{"formula": "aqueous PO(OH)₂-OSi(OH)₃ + HF₂⁻ reaction (P–O cleavage, cluster model of phosphosilicate glass)", "case": "microsolvated by 3 extra waters, 1 mol/L etchant, associative route", "xc": "ωB97M-V/SMD//B3LYP-D4", "remark": "this method missed its lab check", "Gibbs energy of the reactant complex relative to the separated reactants (25 °C) [kJ/mol]": -25.7, "Gibbs energy of the first transition state relative to the separated reactants (P-F forms and H transfer, 25 °C) [kJ/mol]": 75.6, "Gibbs energy of the intermediate relative to the separated reactants (adduct, 25 °C) [kJ/mol]": 56.8, "Gibbs energy of the second transition state relative to the separated reactants (P-O breaks and 3 H transfers, 25 °C) [kJ/mol]": 75.5, "Gibbs energy of the product complex relative to the separated reactants (25 °C) [kJ/mol]": -17.4}
{"formula": "short-circuited Mo(110)/Pca2_1-Hf₀.₅Zr₀.₅O₂(001)/Mo(110) heterostructure", "case": "8 cation planes thick, ordered alloy, bcc Mo strained to fit the film, abrupt single-domain model, polarization counted from cubic fluorite, with 1 O added for each outermost cation at its top interface, polarized toward the top interface", "xc": "r2SCAN+rVV10", "remark": "not checked against measurements", "shift of the top interface's electron barrier from the stoichiometric interface's [eV]": 0.14}
{"formula": "substitutional F on the Si site 4.5 Å below the Mo/Si-terminated (110) surface of tetragonal MoSi₂", "xc": "rev-vdW-DF2", "remark": "this method missed its lab check on pure metals", "substitution energy (F taken from gaseous HF minus ½ H2, Si returned to solid Si) [eV]": 3.29}
{"formula": "H-terminated Si(001)-(2×1) with rebonded SB steps", "case": "reaction Ge2H6(g) + H* → GeH3* + GeH4(g) (exchange with a surface group; the molecule's Ge atom gives one of its own H atoms to the leaving group, and takes the surface's) at a surface Si atom that is rebonded to a step, surface cell area 4.73 nm²", "xc": "RPBE//r2SCAN+rVV10", "remark": "not checked against measurements", "adsorption energy before reaction (negative if bound) [eV]": 0.26, "reaction energy (from the separated reactants to the separated products) [eV]": 0.02, "reaction energy (from the separated reactants to the adsorbed products, before desorption) [eV]": 0.16, "desorption energy of the gaseous product [eV]": -0.14}